First-principles data

compound & system & method & remark & result \\
\hline
clean RuAl(110) surface & surface Ru atom (bonded to H, 6 Al and 4 Ru; level with the adsorbate-free surface's top heavy atom) beside intact adsorbed HfCp(NMe2)3, adsorbed at a surface density of 1.00 × 10¹⁴ per cm² & PBEsol ΔSCF on r2SCAN+rVV10 geometries & its lab check passed, but had no case like this; partly dissociated, with a bond stretched by over 18%; at best metastable, as a reacted form is lower & core-level Ru 3d5/2 binding-energy shift (relative to the substrate's own line) -0.13 eV \\
clean TiN(100) surface & Ru atom (bonded to 7 C) of intact adsorbed tricarbonyl(1,3-cyclohexadiene)ruthenium, adsorbed at a surface density of 0.86 × 10¹⁴ per cm² & r2SCAN ΔSCF on r2SCAN+rVV10 geometries & not checked against measurements; less sure for a transition metal in a compound & core-level Ru 3d5/2 binding-energy shift (relative to Ru bonded to 7 C in gaseous Ru(chd)(CO)3, after adding the adsorbate-free surface's work function) -2.81 eV; initial-state part of the Ru 3d5/2 shift (relative to Ru bonded to 7 C in gaseous Ru(chd)(CO)3, after adding the adsorbate-free surface's work function) -0.80 eV; final-state (screening) part of the Ru 3d5/2 shift (relative to Ru bonded to 7 C in gaseous Ru(chd)(CO)3, after adding the adsorbate-free surface's work function) -2.01 eV \\